DFT results

formula  symmetry  case  experiment  functional  remark  result
AlAs with 20% InAs, doped with 10^19 cm⁻³ Cd and 10^18.7 cm⁻³ Te, grown at 900 °C with anion share 0.85  -  -  -  VASP (PBEsol with hybrid band edges)  in holes, at the solubility limit  log10 of the doping limit per cm³ 18.04
alpha-TaO(PO₄)  -  H interstitial defect  -  r2SCAN, against HSE06's band edges  -  defect's deepest level, from the nearer band edge 1.23 eV; interstitial hydrogen's donor level below the conduction-band bottom 1.23 eV
D022 NbAl3  I4/mmm  (112) surface  -  RPBE  -  adsorption energy of Cl by RPBE -1.32 eV; adsorption energy of OH by RPBE -0.82 eV; adsorption energy of Cl less that of OH by RPBE -0.50 eV
(101̄0)-oriented BeZnAl₆As₈ surface  #156  -  -  r²SCAN  -  surface energy 0.65 J/m²
C-doped GaAs–40% AlAs (doping level 10^16.1 cm⁻³) annealed at 400 °C after growth at 500 °C in 10^−1 bar of hydrogen at anion share 0.2  -  -  -  Ours   (r2SCAN)  an upper limit  log10 of the compensating charge per cm³ 12
NV⁻ in diamond with back Ge at (−2, +2, +2)% strain  -  -  -  Ours   (PBE, 216 sites)  -  zero-field splitting D 2158 MHz; dipolar coupling b of ¹³C at C1 24.9 MHz
Ge with 25% Si, doped with 10^19 cm⁻³ Ga, grown at 900 °C  -  -  -  HSE (25% exact exchange in Si, 33% in Ge) defect energies with mass action  -  log10 of the holes per cm³ 19.00; supersaturation -0.780 eV
CeAsH  #194  -  -  HSE06  -  calculated band gap 0.84 eV
Li₄Re₄O₇SF₁₆  #6  -  -  HSE06  -  calculated band gap with spin-orbit coupling 2.81 eV
TlZnGaS4  I-4  -  -  r2SCAN+rVV10  -  calculated band gap 1.50 eV
Cd primary knock-on atom in GaSb strained by −2.2%  -  -  -  VASP (LDA)  -  displacement threshold 6.70 eV; least electron energy that displaces 271 keV; barrier against return 0.301 eV; pair's relaxation volume -18.8 Å³
KPbF₃  #161  -  -  r²SCAN  -  energy of formation -2.71 eV per atom
sudburyite (PdSb)  #194  (101̄1)-oriented surface  -  r2SCAN+rVV10  -  surface energy 0.97 J/m²
wurtzite (2H) Al₃GaN₄ layer 10 µm thick with a dopant density of 8 × 10^15 cm^-3  -  -  -  PBE electron-phonon scattering with PBE bands corrected to HSE06, in an energy-diffusion equation  -  electrons' drift velocity at breakdown 0.776 10⁷ cm/s
BaTh₂Au₂Si₄  #187  -  -  PBE  -  energy of formation -0.72 eV per atom
CaGaGeH  #156  -  -  HSE06  -  calculated band gap 0.92 eV
zinc-blende SiC(111) with CN bound to its C face (strain −3%)  -  -  -  Ours   (LDA)  counted from the hydrogen-terminated face  added surface stress -2.36 N/m
GaRhCl6  C2/c  -  -  r²SCAN  -  energy of formation -1.08 eV per atom
K₂CuIrCl₆  #148  -  -  rev-vdW-DF2  -  energy of formation -1.20 eV per atom
10-µm 4H-GaN drift region doped at 1×10^16 cm^-3  -  -  -  PBEsol  -  energy above the binaries 3.4 meV per atom
Si: silicon with 1 B and 3 O added, and 1 Si removed, in charge state −1, structure 3ba37a  -  -  -  Ours   (PBEsol)  -  energy from the start -0.73 eV
CrB-type YbSi  Cmcm  (001) surface  -  r2SCAN+rVV10  -  work function 3.34 eV
B2 LaMg  -  -  formation enthalpy = -24.3 kJ/mol, or -0.126 eV/atom (β-brass type, 292 K)  r²SCAN  -  energy of formation -0.12 eV per atom
Na5TeCl3  Cm  -  -  r2SCAN+rVV10  -  energy of formation -1.67 eV per atom
(310)-oriented Th₃SnB surface  #221  -  -  r2SCAN+rVV10  -  surface energy 1.30 J/m²
ThPd  #62  -  -  r2SCAN+rVV10  -  energy of formation -0.75 eV per atom
InTeI  #14  -  -  TASK  -  calculated excess of the least direct gap over the band gap in TASK 0.00 eV
Ru₃Ir₅P₄  #215  -  -  r²SCAN  -  lowest plasma frequency of any direction 6.98 eV; highest plasma frequency of any direction 6.98 eV; root-mean-square Fermi velocity 6.10 10⁵ m/s; resistivity times mean free path 7.1 10⁻¹⁶ Ω m²; resistivity times mean free path, along the best axis 7.1 10⁻¹⁶ Ω m²; resistivity times mean free path, along the worst axis 7.1 10⁻¹⁶ Ω m²
Ac₂IF₅  #164  -  -  r²SCAN  -  density 7.02 g/cm³; energy above competing phases 7 meV/atom; cohesive energy 5.72 eV/atom
TlBiCl6  C2/m  -  -  DD-RSH-CAM with spin-orbit coupling  -  calculated excess of the least direct gap over the band gap by DD-RSH-CAM 0.46 eV
GaAs with 1×10¹³ cm⁻³ Si  -  -  -  VASP (r2SCAN)  the next with an even envelope  splitting to the next level 0 meV
Ga₄AlAs₅  #36  -  -  the study of doping limits (r2SCAN+rVV10, against HSE06's band edges)  -  p-type doping limit above the valence-band top -0.96 eV; n-type doping limit below the conduction-band bottom -0.01 eV